{"compound": "c-boron arsenide", "system": "substitutional rhodium impurity at the boron site (Rh(B))", "method": "r2SCAN meta-GGA", "rhodium Bader net charge at a total defect charge of +2 [e]": -0.19, "rhodium Bader net charge at a total defect charge of 0 [e]": -0.29, "rhodium Bader net charge at a total defect charge of -1 [e]": -0.38}
{"compound": "Si2CN4", "space_group": "Aea2", "system": "Rh on C's site", "method": "r2SCAN meta-GGA", "rhodium Bader net charge at a total defect charge of +1 [e]": 1.21, "rhodium Bader net charge at a total defect charge of -2 [e]": 0.83, "rhodium Bader net charge at a total defect charge of -3 [e]": 0.69, "rhodium Bader net charge at a total defect charge of -4 [e]": 0.76}